Crystal; Case; Theory; Shortest nonbonded distance from adsorbate H to surface F [Å]; Largest change in Si-N bond length on adsorption [Å]
SiH3(NEt2) adsorbed on fluorinated α-Al2O3(0001), with 15.3 bridging F per nm²; molecular adsorbate, areal density 0.73 nm⁻²; r2SCAN+rVV10; 2.55; 0.011